Q: What does PBE0 give for cubic perovskite NaBeF3?
A: The theoretical minimum direct energy gap is 11.54 eV and the theoretical density is 3.39 g/cc.

Task: estimate the HSEsol result for Cs3Sb7 in Cm.
Answer: theoretical minimum direct energy gap 1.85 eV, theoretical density 4.48 g/cc and energy above the lowest-energy combination of other phases 47 meV/atom

Task: estimate the HSE result for CsC2N3 in Imm2.
Answer: theoretical minimum direct energy gap 5.40 eV

Q: What does HSE06+D3 give for NaSbTeSe in R3m?
A: The theoretical minimum direct energy gap is 1.63 eV, the theoretical density is 5.51 g/cc and the energy above the lowest-energy combination of other phases is 11 meV/atom.

Task: estimate the r²SCAN result for BaEu2HfO6 in C2/m.
Answer: theoretical minimum direct energy gap 0.53 eV

Q: What does HSE give for Al2CrTe4 in I4/m?
A: The theoretical minimum direct energy gap is 2.41 eV.

Task: estimate the r²SCAN result for Ni2CoF6 in P42/mnm.
Answer: theoretical minimum direct energy gap 1.96 eV

Task: estimate the HSE result for Mo2SiS6 in Aem2.
Answer: theoretical minimum direct energy gap 2.16 eV